Simulation summary

Compound; Symmetry; Functional; Remark; Enthalpy of mixing ΔH_mix from the I-42m end members K3VO8 and Na3VO8 [meV atom⁻¹]
KNa2VO8; I-42m; DFT-r2SCAN; doubtful: the cell and its end members may not have kept one structure; 17.42